First-principles data

* Re6CoNi [P-6m2]: DFT-PBEsol optical reflectivity at a wavelength of 589 nm 65.62 %, index of refraction at 193 nm 1.211